{"compound": "orthorhombic CrMnAsF", "space_group": "Pmmn, orthorhombic", "method": "r2SCAN+rVV10", "volumetric mass density [g/cm^3]": 5.57, "decomposition energy ΔEd (compound minus competing phases) [meV per atom]": 86, "cohesive energy (E_coh) [eV per atom]": 4.02, "density of states at the Fermi energy [per eV per atom]": 0.08}
{"compound": "Pb2MgIrO6", "space_group": "C2/m", "method": "r2SCAN", "volumetric mass density [g/cm^3]": 9.68, "cohesive energy (E_coh) [eV per atom]": 4.59}
{"compound": "trigonal In8C", "space_group": "P-3m1, trigonal", "method": "r2SCAN", "volumetric mass density [g/cm^3]": 6.34, "cohesive energy (E_coh) [eV per atom]": 2.92, "density of states at the Fermi energy [per eV per atom]": 0.44}
{"compound": "ScZrMn3Co", "space_group": "Amm2", "method": "r2SCAN", "volumetric mass density [g/cm^3]": 6.41, "decomposition energy ΔEd (compound minus competing phases) [meV per atom]": 34, "cohesive energy (E_coh) [eV per atom]": 4.20, "density of states at the Fermi energy [per eV per atom]": 0.79}
{"compound": "Zn5O4", "space_group": "P-4m2", "method": "r2SCAN", "volumetric mass density [g/cm^3]": 5.95, "decomposition energy ΔEd (compound minus competing phases) [meV per atom]": 31, "cohesive energy (E_coh) [eV per atom]": 3.50, "density of states at the Fermi energy [per eV per atom]": 0.04}
{"compound": "FePtSi2", "space_group": "P21/c", "method": "r2SCAN", "volumetric mass density [g/cm^3]": 9.59, "cohesive energy (E_coh) [eV per atom]": 5.38, "density of states at the Fermi energy [per eV per atom]": 0.073}
{"compound": "monoclinic Hf3O4", "space_group": "P21/m, monoclinic", "method": "r2SCAN", "volumetric mass density [g/cm^3]": 10.97, "decomposition energy ΔEd (compound minus competing phases) [meV per atom]": 54, "cohesive energy (E_coh) [eV per atom]": 7.56, "density of states at the Fermi energy [per eV per atom]": 0.08}
{"compound": "triclinic LaAu2InO4", "space_group": "P-1, triclinic", "method": "r2SCAN", "volumetric mass density [g/cm^3]": 9.42, "decomposition energy ΔEd (compound minus competing phases) [meV per atom]": 197, "cohesive energy (E_coh) [eV per atom]": 4.71, "density of states at the Fermi energy [per eV per atom]": 0.22}
{"compound": "monoclinic CoScVS4", "space_group": "Cm, monoclinic", "method": "r2SCAN+rVV10", "volumetric mass density [g/cm^3]": 3.86, "decomposition energy ΔEd (compound minus competing phases) [meV per atom]": 72, "cohesive energy (E_coh) [eV per atom]": 5.10}
{"compound": "rhombohedral NiHf2GeTe5", "space_group": "R3m, rhombohedral", "method": "r2SCAN+rVV10", "volumetric mass density [g/cm^3]": 7.89, "decomposition energy ΔEd (compound minus competing phases) [meV per atom]": 78, "cohesive energy (E_coh) [eV per atom]": 4.52, "density of states at the Fermi energy [per eV per atom]": 0.41}
{"compound": "cubic CuZnP", "space_group": "F-43m, cubic", "system": "spin-paired calculation", "method": "r2SCAN+rVV10", "volumetric mass density [g/cm^3]": 6.02, "cohesive energy (E_coh) [eV per atom]": 3.25}
{"compound": "Ba6Ni3ScHfOsO18", "space_group": "R3m", "method": "r2SCAN", "volumetric mass density [g/cm^3]": 7.12, "decomposition energy ΔEd (compound minus competing phases) [meV per atom]": 23, "cohesive energy (E_coh) [eV per atom]": 5.69}
{"compound": "trigonal AgSn2Bi3", "space_group": "P3m1, trigonal", "method": "r2SCAN+rVV10", "volumetric mass density [g/cm^3]": 8.51, "decomposition energy ΔEd (compound minus competing phases) [meV per atom]": 62, "cohesive energy (E_coh) [eV per atom]": 2.90, "density of states at the Fermi energy [per eV per atom]": 0.24}
{"compound": "tetragonal Co3Pt4Sb", "space_group": "I4/mmm, tetragonal", "method": "r2SCAN", "volumetric mass density [g/cm^3]": 15.33, "decomposition energy ΔEd (compound minus competing phases) [meV per atom]": 111, "cohesive energy (E_coh) [eV per atom]": 5.03, "density of states at the Fermi energy [per eV per atom]": 0.53}
{"compound": "La9Co2Bi9", "space_group": "I4/mmm", "method": "PBEsol", "volumetric mass density [g/cm^3]": 8.38, "decomposition energy ΔEd (compound minus competing phases) [meV per atom]": 108, "density of states at the Fermi energy [per eV per atom]": 0.42}
{"compound": "tetragonal Ba3MgO4", "space_group": "P4/nmm, tetragonal", "method": "r2SCAN", "volumetric mass density [g/cm^3]": 5.59, "decomposition energy ΔEd (compound minus competing phases) [meV per atom]": 37, "cohesive energy (E_coh) [eV per atom]": 5.17}
{"compound": "orthorhombic MgZn2FeSn2O8", "space_group": "P2221, orthorhombic", "method": "r2SCAN+U", "volumetric mass density [g/cm^3]": 5.89, "decomposition energy ΔEd (compound minus competing phases) [meV per atom]": -5}
{"compound": "monoclinic GaZrO4", "space_group": "P21/c, monoclinic", "method": "r2SCAN", "volumetric mass density [g/cm^3]": 5.21, "decomposition energy ΔEd (compound minus competing phases) [meV per atom]": 121, "cohesive energy (E_coh) [eV per atom]": 5.94}
{"compound": "orthorhombic Mg3TiO5", "space_group": "Pbam, orthorhombic", "method": "r2SCAN", "volumetric mass density [g/cm^3]": 3.77, "decomposition energy ΔEd (compound minus competing phases) [meV per atom]": 81, "cohesive energy (E_coh) [eV per atom]": 5.71}
{"compound": "CaV4CoInSi", "space_group": "Pmma", "method": "r2SCAN", "volumetric mass density [g/cm^3]": 5.40, "decomposition energy ΔEd (compound minus competing phases) [meV per atom]": 42, "cohesive energy (E_coh) [eV per atom]": 4.47, "density of states at the Fermi energy [per eV per atom]": 0.67}
{"compound": "CeVO4", "space_group": "C2/m", "method": "r2SCAN", "volumetric mass density [g/cm^3]": 5.24, "decomposition energy ΔEd (compound minus competing phases) [meV per atom]": 167, "cohesive energy (E_coh) [eV per atom]": 6.42, "expt.": "CeVO4 (kusuite, tetragonal, I41/amd): density = 4.76 g/cm³"}
{"compound": "hexagonal BeMoN2", "space_group": "P63mc, hexagonal", "method": "r2SCAN", "volumetric mass density [g/cm^3]": 6.28, "decomposition energy ΔEd (compound minus competing phases) [meV per atom]": -78, "cohesive energy (E_coh) [eV per atom]": 5.67}
{"compound": "orthorhombic La3GaP4", "space_group": "Pmn21, orthorhombic", "method": "r2SCAN+rVV10", "volumetric mass density [g/cm^3]": 4.88, "decomposition energy ΔEd (compound minus competing phases) [meV per atom]": 55, "cohesive energy (E_coh) [eV per atom]": 5.18, "density of states at the Fermi energy [per eV per atom]": 0.04}
{"compound": "HfTiMn4", "space_group": "F-43m", "system": "no spin", "method": "r2SCAN", "volumetric mass density [g/cm^3]": 9.45, "cohesive energy (E_coh) [eV per atom]": 3.93, "density of states at the Fermi energy [per eV per atom]": 1.716}